First-principles data

- reaction Ru(tmm)(CO)3* + O* → Ru(CH2C(CH)CH2)(CO)3* + OH* on Ru(10-11), tmm: trimethylenemethane: rev-vdW-DF2 (remark: this method puts whole depositions too far uphill) reaction energy (each species adsorbed separately) -0.15 eV